crystal & symmetry & case & functional & typical Al–Al NN distance [Å] & typical separation of Al from its nearest Nb neighbour [Å] & typical Nb–Nb NN distance [Å] \\
\hline
triniobium aluminide & #223 & random vacancies on the Nb sublattice, 8% of Nb sites, equivalent to 6.2 per 100 total lattice sites & PBEsol & 4.35 & 2.80 & 2.57 \\